orthorhombic Cs3Mo5S10Br3 (space group Pmn21) | r²SCAN+rVV10 | density: 4.16 g/cm³ | energy above competing phases: 47 meV/atom | cohesive energy: 4.47 eV/atom
monoclinic BaCu(SeO3)2 (space group C2/c) | r2SCAN meta-GGA | density: 4.54 g/cm³ | energy above competing phases: -13 meV/atom | cohesive energy: 4.24 eV/atom
tetragonal CrSb (space group P4/nmm) | r2SCAN meta-GGA | density: 6.85 g/cm³ | energy above competing phases: 169 meV/atom | cohesive energy: 2.99 eV/atom | states at Fermi level: 0.38 per eV per atom [experiment: CrSb (P63/mmc): density 7.11 g/cm³]
monoclinic BaNi2TeO8 (space group C2/m), no spin | r²SCAN+U | density: 5.05 g/cm³ | states at Fermi level: 0.171 per eV per atom